{"compound": "ordered HfSb₀.₂₅As₀.₅P₀.₂₅", "space_group": "P6̄m2, No. 187", "system": "(112̄0) facet, 3.8-Å-thick slab", "method": "HSE06", "theoretical band gap [eV]": 0.0}
{"compound": "Pt₄NiCu₅", "space_group": "C2/m, No. 12", "method": "PBEsol", "density of states within about 0.2 eV of the Fermi level [states/eV per atom]": 0.945, "spin polarisation near the Fermi level [%]": -13.06, "shear modulus (Hill average) [GPa]": 66.80, "Young's modulus (Hill average) [GPa]": 181.9, "largest spin moment on one atom [μB]": 0.314, "Poisson's ratio (Hill average)": 0.362}
{"compound": "YPtAu₂", "space_group": "I4̄m2, No. 119", "system": "Pt_Y× defect, relative to the pure elements, supercell of 36 atoms", "method": "r²SCAN+SOC", "remark": "doubtful: it includes the strain energy of another functional's geometry", "formation energy [eV]": 3.5}
{"compound": "TiNb3S8", "space_group": "P-3m1", "method": "HSE06+D3(BJ)", "remark": "doubtful: it includes the strain energy of another functional's geometry", "energy of mixing from TiS2 and NbS2 in the P-3m1 structure [meV/atom]": 3.212}
{"compound": "Au₃Sn", "space_group": "Cmcm, No. 63", "method": "r²SCAN+SOC", "density of states within about 0.4 eV of the Fermi level [states/eV per atom]": 0.385}
{"compound": "NiCu₂Al", "space_group": "R3m, No. 160", "method": "PBEsol", "elastic constant C13 [GPa]": 99.61, "elastic constant C33 [GPa]": 304.1, "elastic constant C44 [GPa]": 58.54, "Poisson's ratio (Hill average)": 0.332, "longitudinal speed of sound in a polycrystal [km/s]": 5.603, "transverse speed of sound in a polycrystal [km/s]": 2.808}
{"compound": "Y₂CrMoCSi₂", "space_group": "Cm, No. 8", "system": "(010) facet, 3.7-Å-thick slab", "method": "PBEsol+DMFT", "largest lasting moment of a d shell in the paramagnet [μB]": 0.582, "largest instantaneous moment of a d shell [μB]": 2.025, "mass enhancement of the quasiparticles": 1.205}
{"compound": "Sc5GeS4", "space_group": "I4/m", "system": "(100) surface, 8.2 Å film", "method": "PBEsol", "work function [eV]": 3.2}
{"compound": "Sn₆GeSi₅", "space_group": "Pm, No. 6", "system": "Fᵢ× defect, supercell size: 24 atoms", "method": "PBEsol", "density of states within about 0.4 eV of the Fermi level [states/eV per atom]": 0.190}
{"compound": "Ga₆Te₅Se", "system": "2D sheet", "method": "PBEsol", "remark": "doubtful", "ionization energy [eV]": 5.0}
{"compound": "IrCo3Ni4", "space_group": "C2/m", "method": "optPBE-vdW", "density of states within about 0.4 eV of the Fermi level [states/eV per atom]": 1.278, "spin polarisation near the Fermi level [%]": -49.16, "largest spin moment on one atom [μB]": 1.668}
{"compound": "Nb2TaMo6", "space_group": "C2/m", "method": "PET-OMat-S (machine-learned potential)", "elastic Debye temperature [K]": 368.2}